First-principles data

Formula & Space group & System & Functional & Result \\
\hline
Ir$_{3}$Rh & I4/mmm, no. 139 & (100) facet, 3.8 Å thick layer & r2SCAN meta-GGA & work function φ 5.56 eV \\
AgIn$_{2}$Te$_{3}$I & Cm, no. 8 & chlorine substitutional on tellurium (Cl$_\text{Te}$) (next to 3 In), 8.33% Cl doping & r2SCAN meta-GGA & cell parameter a 14.74 Å; cell length b 4.535 Å; c lattice constant 7.966 Å; average of the 3 shortest interatomic distances from the doping site 2.801 Å; volume change per atom 0.071 % \\
Y$_{6}$MoSb$_{2}$ & P$\bar{6}$2m, no. 189 & (10$\bar{1}$0) facet, 14.0 Å thick layer & BEEF-vdW & density of states N(E) averaged over approximately E$_{F}$ ± 0.2 eV 0.859 states/eV per atom \\
Hg$_{3}$ZnSe$_{2}$Te$_{2}$ & R3m, no. 160 & (11$\bar{2}$0) facet, 8.8 Å thick layer & AM05 & computed minimum direct band gap 1.094 eV \\